DFT results

Calculations on Ba4Se2STe [Pmmm] with DFT (LDA) yield an excess enthalpy over a mechanical mixture of Pmmm Ba4Se3Te and Pmmm Ba4S3Te of -5.242 meV/atom.